First-principles data

WSiC2 (space group P3m1), N substituting for C (next to 4 Si), 1 in 16 by GGA-PBEsol => density of electronic states g(E) within roughly 0.4 eV on either side of the Fermi level 0.350 states/eV per atom
covellite CuS (space group P63/mmc), As substituting for S (4-fold site), 16.7% As by TPSS => density of electronic states g(E) within roughly 0.4 eV on either side of the Fermi level 0.333 states/eV per atom
rhombohedral Ti2CN (space group R-3m) by r²SCAN => density of electronic states g(E) within roughly 0.4 eV on either side of the Fermi level 0.295 states/eV per atom
hexagonal VMoN2 (space group P-6m2), neutral vacant vanadium site (Va(V)), 32-atom supercell by LDA => density of electronic states g(E) within roughly 0.4 eV on either side of the Fermi level 0.478 states/eV per atom
purple plague (AuAl2) (space group Fm-3m), Cu substituting for Au (CuAu), 1 out of 16 by r²SCAN (remark: doubtful) => density of electronic states g(E) within roughly 0.4 eV on either side of the Fermi level 0.322 states/eV per atom
MoN (space group Amm2), W substituting for Mo, under -3% of biaxial strain in the (10-10) plane, 1 in 16 by GGA-PBEsol => density of electronic states g(E) within roughly 0.4 eV on either side of the Fermi level 0.512 states/eV per atom
monoclinic Ta3Zr2NbN3 (space group Cm) by r²SCAN => density of electronic states g(E) within roughly 0.4 eV on either side of the Fermi level 0.329 states/eV per atom, mixing energy relative to TaNbN and TaZrN in the P31m structure -12.01 meV atom⁻¹
Y2PtZn (space group P4/mmm) by r²SCAN => density of electronic states g(E) within roughly 0.4 eV on either side of the Fermi level 0.551 states/eV per atom
orthorhombic Re2AlB2 (space group Cmmm) by SCAN => density of electronic states g(E) within roughly 0.4 eV on either side of the Fermi level 0.275 states/eV per atom
FeNiB2 (space group I-4m2), Cu substituting for Ni, 25% Cu by GGA-PBE => density of electronic states g(E) within roughly 0.4 eV on either side of the Fermi level 0.529 states/eV per atom, spin polarization near the Fermi level -26.50 %, total magnetization of the cell 2.361 μ_B, largest single-site spin moment (m_max) 0.737 μ_B
tetragonal Cr4Fe3RuN2 (space group I4/mmm) by GGA-PBE (remark: doubtful) => density of electronic states g(E) within roughly 0.4 eV on either side of the Fermi level 1.014 states/eV per atom, spin polarization near the Fermi level -12.16 %, largest single-site spin moment (m_max) 2.516 μ_B
orthorhombic ordered Hf0.8Zr0.2C (space group Immm) by LAK => density of electronic states g(E) within roughly 0.4 eV on either side of the Fermi level 0.119 states/eV per atom
AgSb (space group P4/mmm) by LDA => density of electronic states g(E) within roughly 0.4 eV on either side of the Fermi level 0.386 states/eV per atom
CoNiSi4 (space group P4/mmm), Fe substituting for Co, 1 in 4 by LDA => density of electronic states g(E) within roughly 0.4 eV on either side of the Fermi level 0.233 states/eV per atom
rhombohedral CdBe4Au3 (space group R3), Zn substituting for Be (ZnBe) (13-fold site), 6.25% Zn doping by PBE+D3(BJ) => density of electronic states g(E) within roughly 0.4 eV on either side of the Fermi level 0.192 states/eV per atom
orthorhombic Ti2PdAu (space group Pmm2) by GGA-PBE => density of electronic states g(E) within roughly 0.4 eV on either side of the Fermi level 1.154 states/eV per atom